According to HSE06 ΔSCF on r2SCAN geometries, N on O's site next to a vacancy of O in α-SnO (P4/nmm) (charge +1, atom: Sn with 1 N at 2.15 Å and 2 O at 2.15 to 2.21 Å, 2.2 Å from the defect) (remark: such values missed their lab check, which had only other elements) has a Sn 3d core-level shift relative to the perfect crystal of -0.06 eV.